Simulation summary

r²SCAN predicts that scandium on the silicon sublattice at the Si core of a basal 90° Shockley partial in C1 Si1 (space group P63mc) (4H polytype, Burgers vector 1/3⟨1-100⟩, line along ⟨11-20⟩, glide plane (0001), core structure: glide set, with the single-period reconstruction, one defect per 12.3 Å of line) (remark: this method missed its lab check in Si; the clean core has a lower form, which was corrected for) has an Eb to the dislocation (Eb > 0 attractive), EF at midgap, q_core = 0, q_bulk = -1 of 1.34 eV, an Eb to the dislocation (q = 0, Eb > 0 attractive) of 2.41 eV and an Eb to the dislocation (q = -1, Eb > 0 attractive) of 1.26 eV.
r²SCAN gives P-site O in the core of the 30° P-core Shockley partial in In1 P1 (space group F-43m) (Burgers vector 1/6⟨112⟩, line along ⟨110⟩, glide plane (111), core structure: glide set, with its core atoms paired along the line, one defect per 16.7 Å of line) (remark: this method missed its lab check in Si; includes the potential of a charged line, which depends on the cell) a segregation energy to the dislocation with EF at VBM + 0.49 eV, sign chosen so that positive means attraction of 0.98 eV and a segregation energy to the dislocation with EF at VBM + 0.99 eV, sign chosen so that positive means attraction of 1.85 eV.